Simulation summary

Sc$_{5}$Sb$_{4}$S in I4/mmm, tetragonal, (100) surface plane, 6.0 Å film; PET-MAD-S 1.6 (machine-learned potential); surface energy per unit area 1.16 J/m^2
NiAu2Zn, (110) film, about 8 Å thick, with Cu for the outermost Au; DFT-r2SCAN; E$_{vac}$ − E$_{F}$ 4.46 eV
CaBa$_{3}$ in P4/mmm, tetragonal, (110) surface plane, 16.9 Å film; r2SCAN+SOC; theoretical energy gap 0.00 eV
Sc3Rh4Zn in R-3m, Lu substituting for Sc (14-fold site), 1 in 12; DFT-r2SCAN; energy of substitution 0.29 eV
Zn$_{3}$Au$_{2}$Y$_{3}$ in Cmcm, orthorhombic; DFT-HSE06 (remark: doubtful: it includes the strain energy of another functional's geometry); enthalpy of formation -0.61 eV/atom
hexagonal YH3O3 in P63/m, Ba substituting for Y, 1 in 4; DFT-PBEsol (remark: doubtful: the moment doesn't fit the electron count, so bands are partly filled on this k-mesh); theoretical largest energy gap near the Fermi level 3.690 eV; theoretical highest occupied to lowest unoccupied eigenvalue gap 0.000 eV
SnCoY in Pnma, orthorhombic, (100) surface plane, 10.8 Å film; EV93; E$_{vac}$ − E$_{F}$ 3.78 eV
anti-CdI2-type tantalum hemicarbide; rev-vdW-DF2; average DOS within approximately ±0.4 eV of the Fermi level 0.276 states/eV per atom
cubic Mn$_{7}$LaO$_{12}$, neutral Vac$_{\mathrm{O}}$, 40-atom cell; DFT-PBEsol; average DOS within approximately ±0.4 eV of the Fermi level 0.430 states/eV per atom; spin polarization ratio near the Fermi energy -11.19 %; net spin magnetisation per cell 54.83 Bohr magnetons; largest local magnetic moment (spin contribution) 3.712 Bohr magnetons
PdRhAs in P4/nmm, tetragonal, (100) surface plane, 5.8 Å film; PET-OMat-S (machine-learned potential); surface energy per unit area 1.12 J/m^2
GaIn$_{3}$TeS$_{3}$ in Pm, monoclinic; DFT-HSE06 (remark: doubtful: it includes the strain energy of another functional's geometry); enthalpy of formation -0.51 eV/atom
Ca3Ir2Zn3 in Cmcm, (001) surface, 22.2 Å film; HISS; average DOS within approximately ±0.2 eV of the Fermi level 0.243 states/eV per atom
Al$_{5}$Co$_{6}$Ge in Cmmm, orthorhombic, (010) surface plane, 18.0 Å film; PET-OMat-S (machine-learned potential); surface energy per unit area 1.84 J/m^2
AlGaMn$_{4}$, (100)-oriented slab, about 8 Å thick ({110} on the underlying tetragonal axes), with Si for the outermost Al; DFT-PBEsol (remark: doubtful); total magnetic moment per atom 0.07 μB per atom
TiRuAgAl in I-4m2; BEEF-vdW (remark: doubtful: it includes the strain energy of another functional's geometry); enthalpy of formation -0.22 eV/atom
TiSrSb$_{2}$ in R$\bar{3}$m, rhombohedral, (11$\bar{2}$0) surface plane, 6.2 Å film; DFT-PBEsol; surface energy per unit area 0.78 J/m^2